Simulation summary

atomic Cl adsorbed on Ru/Si-terminated CsCl-type RuSi(110) precovered with 14.4 Si per nm² (0.97 nm² cell) was studied in rev-vdW-DF2 (remark: the surface itself rearranges), where its net Bader charge on the adsorbate equals -0.74 e, its work function change on adsorption equals 0.49 eV and its highest harmonic wavenumber of the adsorbate equals 316 cm-1.

The ligand transfer F* + TiBr4 → Br* + TiFBr3, which hands Br to a top Zn atom (originally bonded to 4 F and 1 O) on fluorinated wurtzite ZnO(10-10), with 11.9 F per nm² (1.34 nm² cell) was studied in r²SCAN+rVV10 (remark: not checked against measurements; a ligand has nearly transferred in the adsorbed state; the surface is metastable, as it has a lower form), where its adsorption energy before reaction (negative if bound) equals -1.86 eV.

A Re_Ir center in iridium oxide (IrO2) (P42/mnm, no. 136) was studied in optB86b-vdW on r²SCAN geometries (remark: not checked against measurements), where its solution energy (against bulk Re and bulk Ir) equals -1.74 eV.

the aqueous cleavage of the Ge-O bond of Ge(OH)3-OH by F⁻ (3 further explicit waters, etchant at 1 mol/L, associative path) was studied in r²SCAN-D4/SMD//B3LYP-D4 (remark: this method missed its lab check), where its log10 of the Eyring rate per bond in s⁻¹ (25 °C, 1 mol/L of etchant) equals 3.3.

Within r²SCAN ΔSCF, an O atom (of a hydroxyl; neighbours Ga at 1.91 Å (which has 5 O), Zn at 1.94 Å (4 O); H at 0.975 Å; 0.97 Å from the defect) at interstitial H (charge +1; as a hydroxyl; nearest metals Zn at 2.3 Å, Ga at 2.4 Å, Ga at 2.9 Å, Zn at 3.0 Å and Ga at 3.1 Å) in amorphous GaZnO_x (Ga/Zn = 2/1) (remark: a learned potential made the glass; includes a lasting rearrangement of the glass; without the cell's charged background, about 0.2 eV higher per unit of positive charge) is found to have a core-level O 1s binding-energy shift (relative to its element's mean in the defect-free film) of 1.20 eV.

The Hf_Al-Zr_Al associate in sapphire (aluminum oxide) (charge +1, spin 1/2, about C3 symmetry, nucleus: O with 2 Al at 1.86 to 1.87 Å, 1 Hf at 2.13 Å and 1 Zr at 2.18 Å, 2.18 Å from the atom with the most spin, mean of 3 alike) was studied in PBEsol on HSE06 geometries, where its isotropic ¹⁷O hyperfine coupling a equals -6.82 MHz, its axial ¹⁷O hyperfine coupling b (A∥ = a + 2b) equals -5.06 MHz, its quadrupole coupling eQVzz/h of ¹⁷O equals -2.73 MHz and its net spin on the atom (in its Voronoi cell) equals 0.052 electrons.

An O atom (bonded to 3 In and 1 Zn; 3.83 Å from the defect) at an O vacancy holding one H (charge -1; as H on metal; the missing O was bonded to 3 In and 1 Zn; nearest metals In at 1.9 Å, In at 2.1 Å, In at 2.6 Å, Zn at 2.7 Å and In at 2.9 Å) in amorphous InZnO_x (In/Zn = 2/1) was studied in r2SCAN meta-GGA (remark: such values missed their lab check; a learned potential made the glass; it may ionize in a larger cell; metals trap two of the electrons, and in HSE06 such forms are almost never as stable as charge +1), where its quadrupole coupling C_Q of ¹⁷O equals 2.30 MHz and its field-gradient asymmetry η equals 0.58.

An O atom (bonded to 3 Ga; 2.70 Å from the defect) at an O vacancy holding two H (charge 0; as two H on metals; the missing O was bonded to 3 Ga; nearest metals Ga at 1.9 Å, Ga at 2.0 Å, Ga at 2.1 Å, Ga at 3.7 Å and Ga at 3.9 Å) in amorphous InGaO_x (In/Ga = 1/5) was studied in HSE06 on r²SCAN geometries (remark: such values missed their lab check; a learned potential made the glass), where its quadrupole coupling C_Q of ¹⁷O equals 6.16 MHz.

Within RPBE, a Ge dangling bond (backed by three O) near the interface of GeO2 on Ge(001) (3.7 Å into the amorphous GeO2 from interface 2, total charge 0, reaction: Ge• + H2O → Ge-OH + H) (remark: one path at one site in one model; the released atom ends up bonded, not free; the reactants have a lower arrangement; not checked against measurements) is found to have a forward barrier of 1.70 eV and a reaction energy (final less initial state) of 0.14 eV.

Within ωB97M-V//ωB97X-D3(BJ), the homogeneous gas reaction in which AlH(C2H5)2 and SiH4 swap ligands to yield AlH2(C2H5) and SiH3CH2CH3 (remark: not checked against measurements) is found to have a reaction enthalpy at 298 K of -3.3 kJ/mol, a Gibbs energy of reaction at 100 °C and 1 bar of -12.0 kJ/mol, a Gibbs energy of reaction at 200 °C and 1 bar of -15.1 kJ/mol, a Gibbs energy of reaction at 300 °C and 1 bar of -18.2 kJ/mol and a Gibbs energy of reaction at 400 °C and 1 bar of -21.5 kJ/mol.

bcc Mo symmetric tilt Σ9 (114)/[1-10] GB with Br solute (minimum-energy interstitial configuration, one solute per 0.84 nm²) was studied in r2SCAN meta-GGA (remark: this method missed its lab check), where its segregation energy from a substitutional site in bulk Mo (negative if bound) equals -1.83 eV.

antipolar orthorhombic (Pbca) Hf0.5Zr0.5O2 with La on 6.25% of the cation sites, compensating vacancies on 1.56% of the O sites and uncompensated vacancies on 3.12% of the O sites (stress-free, one quasi-random Hf15Zr15La2O61 cell) was studied in HSE06 on r²SCAN+rVV10 geometries (remark: not checked against measurements), where its highest filled level relative to the polar Pca21 phase's (aligned at the anions) equals 0.12 eV and its lowest empty level relative to the polar Pca21 phase's (aligned at the anions) equals 0.20 eV.

Within HSE06 hybrid DFT, the La_Zr-La_Zr associate in zircon (ZrSiO4) (charge +2, spin 2, about C2 symmetry, nucleus: Zr with 8 O at 2.05 to 2.30 Å, 2.11 Å from the atom with the most spin, mean of 2 alike) (remark: the defect's images may have set the spin's place; the isotropic part lacks core polarization) is found to have an axial ⁹¹Zr hyperfine coupling b (A∥ = a + 2b) of 0.13 MHz.

Within ωB97X-D3(BJ), the gas-phase protolysis ZrF4 + (CH3)2NNH2 → Zr(CH3N(CH3)NH)F3 + HF is found to have a Zr-N distance (new bond in the first product) of 2.02 Å, a Zr-N Mayer bond order (new bond in the first product) of 1.13, a Hirshfeld charge on the Zr in the first product of 0.86 e, a H-F distance (new bond in the second product) of 0.93 Å and a H-F Mayer bond order (new bond in the second product) of 0.97.

Within ωB97M-V/C-PCM//B3LYP-D4, the reaction of aqueous HF2⁻ and NH4⁺ with SiH2(SiH3)-H that breaks its Si-H bond (a cluster representing silicon) (3 additional explicit water molecules, 1 M preassociated etchant, associative pathway) (remark: this method missed its lab check) is found to have a Gibbs energy of the reactant complex relative to the separated reactants (25 °C) of 38.9 kJ/mol, a Gibbs energy of the first transition state relative to the separated reactants (Si-F forms and H transfer, 25 °C) of 78.6 kJ/mol, a Gibbs energy of the intermediate relative to the separated reactants (adduct, 25 °C) of 74.0 kJ/mol, a Gibbs energy of the second transition state relative to the separated reactants (Si-H breaks and H transfer, 25 °C) of 77.6 kJ/mol and a Gibbs energy of the product complex relative to the separated reactants (25 °C) of -52.7 kJ/mol.

Within HSE06 at r²SCAN's lattice, the C_O-La_Zr associate in monoclinic zirconium dioxide (C1-symmetric defect at the 4-fold O site, q = 0) is found to have a bond length C-O (at the defect) of 1.382 Å.